First-principles data

compound; system; functional; remark; isotropic part of the ⁸⁹Y hyperfine tensor [MHz]; Y-89 axial HFCC b (A∥ = a_iso + 2b) [MHz]
cubic Y2O3; hafnium on the yttrium site, charge 0, spin 1/2, on the Y site with 6 O at a mean 2.28 Å, about C1 symmetry, nucleus: Y with 6 O at 2.23 to 2.43 Å, with the most spin; HSE06; "hardly checked against measurements for such a metal; the orbital term is left out, and may be large; the isotropic part lacks core polarization"; -36.2; -3.50